- pristine Al(110) after an uptake of 13.3 F atoms nm⁻², recoil ejection of F from the surface, 0.90 nm² slab at 0 K, outermost F with 1 bond to substrate Al, launched at 9.392 eV along the outward normal, single run: r2SCAN molecular dynamics attractive force drawing F back to the surface after 5.65 fs 3.90 eV/Å, attractive force drawing F back to the surface after 11.98 fs 3.87 eV/Å, attractive force drawing F back to the surface after 18.04 fs 3.23 eV/Å, attractive force drawing F back to the surface after 26.5 fs 1.96 eV/Å, attractive force drawing F back to the surface after 36.17 fs 1.06 eV/Å, attractive force drawing F back to the surface after 48.54 fs 0.47 eV/Å
- a-GaZnO (Ga:Zn = 2:1), O atom (neighbours Ga at 1.83 Å (which has 4 O), Ga at 1.90 Å (3 O), Zn at 2.09 Å (4 O); 2.79 Å from the defect) at interstitial H (charge -1; as H on metal; nearest metals Ga at 1.6 Å, Ga at 2.7 Å, Zn at 3.0 Å, Zn at 3.0 Å and Ga at 3.1 Å): HSE06 ΔSCF on r2SCAN geometries (remark: not checked against measurements; a learned potential made the glass; usually not the lowest form at this charge; without the cell's charged background, about 0.2 eV higher per unit of positive charge) O 1s BE shift vs. mean O BE of the defect-free film 0.00 eV